Simulation summary

At the SCAN level, Y3LuS3O4 (Amm2) (remark: doubtful: it includes the strain energy of another functional's geometry) shows an energy of mixing ΔE_mix (reference states: Y4S3O4 and Lu4S3O4, both in space group Amm2) of -3.409 meV atom⁻¹.